First-principles data

| formula | symmetry | theory | remark | result |
|---|---|---|---|---|
| MoTaN2 | P-6, no. 174 | HSE | doubtful: it includes the strain energy of another functional's geometry | enthalpy of formation -0.77 eV/atom |
| SnTlF3 | R-3, no. 148 | MVS | - | harmonic mean of the directional hole effective masses 2.668 m0 |